Within r2SCAN, the (001) surface of CeCuSe2 (P21/c) is found to have a surface energy per unit area of 0.5 J m⁻². the Br₂Cl₉Sb (11̄1) surface (P1̄, triclinic) was studied in r2SCAN+rVV10 (remark: perhaps lowered by a distortion), where its surface energy per unit area equals 0.2 J m⁻². the CrCs₈FN₉O₅ (100) surface (P1, triclinic) (NM calculation) was studied in r2SCAN+rVV10 (remark: perhaps lowered by a distortion), where its surface energy per unit area equals 0.3 J m⁻². Within r2SCAN, the AlHf₂IrLi₂PtSn (112) surface (I2₁2₁2₁, orthorhombic) (remark: may be polar) is found to have a surface energy per unit area of 1.7 J m⁻².